Calculated properties

With DFT (PBEsol), we obtain for tantalum on the manganese site (Ta_Mn) (next to 7 Al and 5 Mn) in rhombohedral Al8Mn5 (1 out of 10) (remark: doubtful) a substitution energy of 0.62 eV.

Calculations on lead on the germanium site (Pb_Ge) (site 3 of 3) in Sr4SiGe3 (Pmm2, orthorhombic) (1 out of 12) with hybrid DFT (HSE06) yield a substitution energy of 0.32 eV.

Calculations on germanium on the antimony site (Ge_Sb) in AlGa2PSb2 (Cm, monoclinic) (1 out of 10) with DFT (r2SCAN) (remark: doubtful) yield a substitution energy of 0.68 eV.

Calculations on In substituting for Hg (site 1 of 2) in MgHg3Se4 (I-42m) (1 in 12) with LAK (remark: doubtful: it includes the strain energy of another functional's geometry) yield a substitution energy of -1.14 eV.

With rev-vdW-DF2, we obtain for bromine on the sulfur site (Br_S) (site 1 of 4) in ZrTeS4 (Pmn21, orthorhombic) (1 out of 16) a substitution energy of 0.33 eV.

With hybrid DFT (HSE06), we obtain for Si substituting for C in Ta2CN (P-6m2) (1 in 8) a substitution energy of 3.62 eV.

With OFR2, we obtain for tungsten on the niobium site (W_Nb) in NbZr2Si2 (P4/mbm, tetragonal) (1 out of 6) (remark: doubtful: it includes the strain energy of another functional's geometry) a substitution energy of 0.64 eV.

Calculations on Ge substituting for Al in LaZn2Al2 (I4/mmm) (1 in 10) with PET-OMat-S (machine-learned potential) yield a substitution energy of -0.02 eV.

With DFT (PBEsol), we obtain for germanium on the aluminum site (Ge_Al) (site 2 of 2) in GaAl2ScO6 (R3, rhombohedral) (1 out of 8) a substitution energy of 5.45 eV.

With DFT (r2SCAN), we obtain for hafnium on the molybdenum site (Hf_Mo) (next to 4 Mo and 4 Nb) in Mo3Nb2Ta (Cmmm, orthorhombic) (1 out of 12) a substitution energy of 0.46 eV.

With r2SCAN+rVV10, we obtain for Li substituting for Zn in CaZn (R-3m) (1 in 14) (remark: doubtful: it includes the strain energy of another functional's geometry) a substitution energy of 0.82 eV.

Calculations on arsenic on the oxygen site (As_O) (4-fold site) in TiCaO3 (Imma, orthorhombic) (1 out of 24) with r2SCAN+D3(BJ)-ATM (remark: doubtful: it includes the strain energy of another functional's geometry) yield a substitution energy of 8.77 eV.